Calculated properties

Task: estimate the DFT (r2SCAN) result for AlGa2As2Sb in P3m1.
Answer: Debye temperature from elastic wave velocities 328.7 K